| Formula | Symmetry | Case | Theory | Remark | Result |
|---|---|---|---|---|---|
| Co8Pt3 | C2/m | - | r2SCAN | - | maximum atomic magnetic moment μ_max 2.09 Bohr magnetons; magnetic polarization J 1.42 T; absolute spin polarisation at the Fermi level 71 %; magnetic energy difference ΔE = E_other − EFM (lowest-energy other order) 63 meV per magnetic atom |
| ZrGa4C4 | P-3m1 | - | Meep, on r2SCAN | - | 365 nm extinction ratio as a wire-grid polarizer 16.3 dB; wire grid polarizer transmission (365 nm) 74 % |
| ErCoC | P4_2/mmc | - | r2SCAN | 4f moments left out | magnetic moment 0.00 μ_B/atom |
| Na6MgCl8 | Fm-3m | - | HSE06 | - | E_f -1.97 eV per atom |
| CsPtTl4 | Pmma | - | r2SCAN | - | ρ 9.92 g/cm^3; formation energy ΔEcp relative to the most competing phases -4 meV atom⁻¹; cohesive energy per atom 2.63 eV per atom; DOS at EF 0.42 per eV per atom |
| GdIrGe | Pnma | - | r2SCAN | - | maximum atomic magnetic moment μ_max 7.07 Bohr magnetons; magnetic polarization J 0.00 T; absolute spin polarisation at the Fermi level 0.00 %; magnetic energy difference ΔE = E_other − EFM (lowest-energy other order) -6 meV per magnetic atom |
| NaZr2AsTe2 | R-3m | - | r2SCAN, with independent particles | - | imaginary part of the film's refractive index at 365 nm 1.59; Re(ñ) of the film at 365 nm 3.15 |
| Th5Rh2 | C2/c | (111) surface | r2SCAN | - | E_vac − EF 2.91 eV |
| lithium fluorosulfate | C2/m | - | BSE on r2SCAN | - | linear dichroism in F K-edge XAS 9.57 Mb; Bethe-Salpeter exciton binding energy Eb of the first F 1s absorption peak 5.2 eV |
| Sr2FePdO6 | R-3 | - | r2SCAN | - | bulk modulus 164 GPa |
| Ti3ZnN | Cmcm | - | isotropic Eliashberg theory in r2SCAN | - | superconducting critical temperature Tc from the isotropic Eliashberg equations 0.3 K |
| LuCuGe | P-6m2 | - | r2SCAN, from the Fermi surface | - | average unscreened plasma frequency 5.48 eV |
| MgIn8 | I4/mmm | - | r2SCAN, for the best-conducting or the mean polarisation | - | energy ħω_pl of the lowest plasma resonance (highest-conductivity or mean polarisation) 11.06 eV |
| Ca3MgSe4(110) slab | Pm-3m | - | r2SCAN+rVV10 | - | surface energy per unit area 0.75 J m⁻² |
| Hg2Cd | I4/mmm | - | r2SCAN | - | magnetic moment 0.00 μ_B/atom |
| beta-bismuth tetratitanate | - | - | r2SCAN with independent particles and HSE06's gap | - | Abbe number Vd 20.7; spread in the absorption edge across light polarizations 0.36 eV; electronic contribution to the relative permittivity at the independent-particle level 5.51; theoretical maximum solar cell efficiency for a film 500 nm thick 0.0 %; absorption coefficient at 589 nm 0.00 per μm |
| IrTaO4 | I4_1md | - | r2SCAN | - | magnetic moment 0.00 μ_B/atom |
| La3AgSiS7 | P6_3 | - | TASK | - | excess of the minimum direct energy gap over Eg (DFT, TASK functional) 0.12 eV |
| Nb3S2 | I4/mmm | - | r2SCAN+rVV10 | - | G-modulus 65 GPa; Young's modulus E 154 GPa |
| rhombohedral germanium(II) selenide | - | - | Meep, on r2SCAN+D4 with the gap of HSE06 | - | 248 nm extinction ratio as a wire-grid polarizer 26.7 dB; wire grid polarizer transmission (248 nm) 52 % |
| Cu6Zn2Ge | P-1 | - | isotropic Eliashberg theory in r2SCAN | - | superconducting critical temperature Tc from the isotropic Eliashberg equations 0.0 K |
| Ba2Ag3InSn4 | P-4m2 | - | Eliashberg theory (on r2SCAN's linear response, with PBEsol's spin-orbit correction) | - | Sommerfeld coefficient γ (r2SCAN, SOC-corrected where applicable) 17.00 mJ/(mol K²); anisotropic Migdal–Eliashberg critical temperature Tc (r²SCAN, SOC-corrected where applicable) 1.8 K; EPC constant λ (r2SCAN, SOC-corrected where applicable) 0.69; superconducting critical temperature Tc (isotropic Migdal–Eliashberg, r2SCAN, with any spin–orbit coupling correction) 1.6 K; clean-limit λL (r2SCAN, SOC-corrected where applicable) 63 nm; ξ_clean (r²SCAN, incl. spin-orbit coupling correction, if any) 324 nm |
| HgCd2S3 | Cc | - | r2SCAN | - | κph,a (300 K, r2SCAN BTE) 1.24 W/(m K); b-axis κl at T = 300 K obtained by solving the BTE with the r²SCAN functional 1.05 W/(m K); c-axis lattice thermal conductivity at 300 K from the Boltzmann transport equation with r2SCAN 1.31 W/(m K); phonon mean free path at 50% cumulative lattice thermal conductivity at 300 K (BTE, r2SCAN) 12.2 nm; isotope-pure κph at T = 300 K, averaged over directions (BTE, r2SCAN) 1.21 W/(m K); r2SCAN BTE 4ph share of heat-carrying phonon scattering at T = 300 K 31.9 % |
| Bi14WO24 | P1 | - | r2SCANh | - | V/N 17.1 Å3/atom |